Computed values

With r2SCAN+rVV10, we obtain for a shorted capacitor of polar (Pca21) Hf0.5Zr0.5O2 (001) on Ti-ended TiN(111) and under W(110) (8 cation planes thick, ordered alloy, rock-salt TiN and bcc W strained to fit the film, abrupt single-domain model, polarization counted from cubic fluorite, polarized toward the top interface, at the interface that the polarization points away from) (remark: not checked against measurements) an areal density of contacts from the film's Hf to the electrode's Ti of 13.9 per nm², a shortest length of contacts from the film's Hf to the electrode's Ti of 2.96 Å and a mean length of contacts from the film's Hf to the electrode's Ti of 3.48 Å.